## hexagonal YbAuSb (No. 186)
r²SCAN results
remark: doubtful
ΔEf: -0.9 eV atom⁻¹

## tetragonal Ti3MoGa2 (No. 123)
GGA-PBEsol results
ΔEf: -0.4 eV atom⁻¹

## spinel ZnCr2Se4
r²SCAN results
remark: doubtful: it includes the strain energy of another functional's geometry
ΔEf: -0.9 eV atom⁻¹

## tetragonal Sc4SiPS2 (No. 119)
r²SCAN+rVV10 results
remark: doubtful: it includes the strain energy of another functional's geometry
ΔEf: -1.8 eV atom⁻¹